Calculated properties

## YbTiN2 (R-3m)
PBEsol, fully quasi-harmonic results
direction-averaged CLTE (PBEsol, full QHA, T = 300 K): 10.8 10⁻⁶/K

## half-Heusler TaRuSb
PBEsol, fully quasi-harmonic results
direction-averaged CLTE (PBEsol, full QHA, T = 300 K): 5.9 10⁻⁶/K

## TbBi (Fm3̄m, No. 225)
PBEsol results
direction-averaged CLTE (PBEsol, full QHA, T = 300 K): 11.6 10⁻⁶/K
fraction of the positive thermal expansion canceled by negative-Grüneisen modes at 300 K (PBEsol): 0.0 %
lab value: linear thermal expansion coefficient = 9.8 10⁻⁶/K (300 K)

## ScNb4GaSi3 (P-1)
PBEsol results
direction-averaged CLTE (PBEsol, full QHA, T = 300 K): 7.2 10⁻⁶/K
fraction of the positive thermal expansion canceled by negative-Grüneisen modes at 300 K (PBEsol): 0.0 %